r2SCAN meta-GGA gives NiPt4Cu (P4/mmm) a states at the Fermi level per eV per atom of its element (Ni 3d) of 0.70, a states at the Fermi level per eV per atom of its element (Pt 5d) of 0.62 and a states at the Fermi level per eV per atom of its element (Cu 3d) of 0.31.

r2SCAN meta-GGA predicts that rhombohedral Zn3Ga4 (No. 148) has a states at the Fermi level per eV per atom of its element (Zn 3d) of 0.012, a states at the Fermi level per eV per atom of its element (Ga 4s) of 0.12 and a states at the Fermi level per eV per atom of its element (Ga 4p) of 0.35.